First-principles data

compound; symmetry; experiment; method; result
tetragonal ordered Sr0.5Ca0.5CuO2; P4/mmm, #123; -; r²SCAN; "width of the transparency window above the lowest plasmon 0.00 eV; width of the spectral range with hyperbolic behavior 1.64 eV; CIELAB chroma 22; L* 53; a* (+ red, − green) 21; yellowness (b*) 8"
WO2Cl2; Cc; -; an independent-particle absorption spectrum (r²SCAN+D4, shifted to HSE06's gap); "absorption onset (α = 1 μm⁻¹) 3.54 eV; high-frequency dielectric constant ε_∞ in the independent-particle approximation 4.50; Abbe number V_d 11.2; polarization-dependent absorption edge shift 0.21 eV; optical absorption coefficient α at 350 nm 1.03 per μm; calculated offset of the absorption edge above E_g 0.29 eV"
orthorhombic ZnPd2AuO6; Cmmm, #65; -; r²SCAN; "D_calc 8.31 g/cc; E_hull (compound itself excluded from the hull) 28 meV atom⁻¹; crystal binding energy relative to isolated atoms 3.65 eV per atom; total DOS at the Fermi energy 0.25 per eV per atom"
La6InGa; P4/mmm; -; isotropic Eliashberg theory in PBEsol; isotropic Eliashberg T_c 11.0 K
tetragonal sodium tetrafluoroborate (NaBF4); I-42m, #121; NaBF4 (Cmcm): density 2.47 g/cm³ (293.15 K); r²SCAN; "D_calc 2.64 g/cc; E_hull (compound itself excluded from the hull) 7 meV atom⁻¹; crystal binding energy relative to isolated atoms 4.97 eV per atom"
cubic Rb2PtH6; Fm-3m, #225; -; r²SCAN; "D_calc 4.02 g/cc; E_hull (compound itself excluded from the hull) -101 meV atom⁻¹; crystal binding energy relative to isolated atoms 2.83 eV per atom"
tetragonal magnesium sulfate (MgSO4); I41/amd, #141; MgSO4 (rhombic): refractive index 1.56 (at 589 nm); r²SCAN, of the electrons alone, at long wavelengths; "refractive index n 1.623; linear birefringence 0.044"
YNi2Zn3; P6/mmm; -; r²SCAN; "lowest principal resistivity ρ_min at 300 K (phonon scattering only) 8.28 μΩ-cm; ρ_max/ρ_min over crystal directions 2.22; phonon contribution to the resistivity at 77 K (Ziman formula, r2SCAN meta-GGA) 2.14 μΩ-cm; r2SCAN phonon-limited TCR at 300 K 0.358 % per K; Drude relaxation time at 300 K (r2SCAN) 11.4 fs; unscreened plasma frequency ω_p from the r²SCAN functional 5.74 eV"